Computed values

compound  case  functional  remark  result
tetragonal (P42/nmc) HfO2 with Y on 6.25% of the cation sites and W on 3.12% of the cation sites  stress-free, one quasi-random Hf29Y2WO64 cell  r2SCAN+rVV10  the tetragonal cell is distorted, and is tetragonal only on average  effective coordination number (ECN) of Y 7.8; mean Y bond length 2.309 Å; effective coordination number (ECN) of Hf 6.6; mean Hf bond length 2.134 Å; effective coordination number (ECN) of W 4.3; mean W bond length 1.833 Å
polar orthorhombic (Pca21) HfO2 with Y on 6.25% of the cation sites and P on 6.25% of the cation sites  stress-free, one quasi-random Hf28Y2P2O64 cell  r2SCAN+rVV10  -  effective coordination number (ECN) of Y 6.3; mean Y bond length 2.255 Å; effective coordination number (ECN) of Hf 6.3; mean Hf bond length 2.116 Å; effective coordination number (ECN) of P 4.0; mean P bond length 1.558 Å